First-principles data

α-cristobalite SiO2(101) with 4.9 single silanols per nm², those unreacted O-H bonds that were held in place (1 per cell) around the step O-H* + HfCp2Cl2 → O-Hf(C5H5)2Cl* + HCl, 1.6 nm² cell
functional: finite-field PBEsol
remark: not checked against measurements; each bond is taken as a local mode
summed IR stretch intensity (before the step, E ⊥ surface): 2 km/mol

Si(001)-2×1 with all other surface sites capped by H, those unreacted Ge-H bonds that were held in place (1 per cell) around the step GeH3* → GeH* + H2(g) (at the two atoms of one dimer (Ge-GeH3 and Ge-H)), 2.4 nm² surface cell
functional: finite-field PBEsol
remark: not checked against measurements; the product may have lower forms; each bond is taken as a local mode
total IR absorption intensity of these bonds' stretches in the step's product state (E-field along the surface normal): 19 km/mol

hydroxylated (-111)-oriented monoclinic HfO2 surface with 2.3 × 10¹⁴ terminal and 2.3 × 10¹⁴ bridging OH per cm², those unreacted O-H bonds that were held in place (3 per cell) around the step O-H* + ZrCl4 → O-ZrCl3* + HCl, 1.3 nm² surface cell
functional: finite-field PBEsol
remark: not checked against measurements; each bond is taken as a local mode
summed IR stretch intensity (before the step, E ⊥ surface): 62 km/mol